Calculated properties

formula, symmetry, system, theory, elastic shear modulus [GPa], modulus of elasticity [GPa], measured
LaCo6Ni6B6, No. 166, -, r²SCAN, 121.2, 307, -
Mo2NiAl2B2, No. 65, -, r²SCAN, 132.4, 332, -
barium hexafluoroplumbate, No. 2, -, r²SCAN+rVV10, 22.7, 58.3, -
scandium aluminate perovskite, No. 62, -, r²SCAN, 132, 331, "shear modulus 140 GPa (perovskite, isotropic aggregate)"
Nd2CoAlO6, R-3, -, r²SCAN+U, 115, 290, -
Th4Si3Te2, No. 164, -, PBEsol, 42, 109, -
Sn9P8S, No. 139, -, PBEsol, 41, 105, -
Li9Nb3Cd2, P4/mmm, -, PBEsol, 17, 44, -
MgIrBi, F-43m, -, r²SCAN, 31, 84, -
Ra2LaSbO6, No. 225, -, r²SCAN, 63, 163, -
Li8B18O, C2/m, -, r²SCAN, 77, 193, -
sodium indate, No. 166, -, r²SCAN, 64, 159, -
Ca2Br3F, No. 62, -, vdW-DF3-opt2, 10.1, 25.7, -
KLiF2, No. 62, -, r²SCAN, 16.7, 43.4, -
PdF2-type zinc difluoride, -, -, r²SCAN, 49, 130, "ZnF2 (rutile, P42/mnm): shear modulus 39.37 GPa (296 K, Hill average from single-crystal elastic constants, ultrasonic pulse)"
zinc-blende BePo, F-43m, -, r²SCAN, 35, 85, -
CaTa4O11, No. 182, -, r²SCAN, 57, 155, -
ThO2, Fm-3m, -, r²SCAN, 94, 244, "shear modulus 98.7 GPa (ceramic, extrapolated to zero porosity), Young's modulus 242 GPa (thorianite, 293 K)"
NaInGe2O6, No. 15, -, r²SCAN, 43, 110, -
PdBe12, No. 139, -, r²SCAN, 72, 182, -
beta-brass (CuZn), Pm-3m, -, r²SCAN, 40, 110, "shear modulus 36.9 GPa (298 K, Hill average of single-crystal elastic constants, ultrasonic); CuZn (bcc): Young's modulus 98.067 GPa (polycrystal)"
defect chalcopyrite mercury thiogallate, -, -, r²SCAN+rVV10, 23.5, 60.3, -
MgHfN2, No. 141, -, r²SCAN, 157.9, 377, -
ScMnB2, No. 62, no spin, r²SCAN, 164, 390, -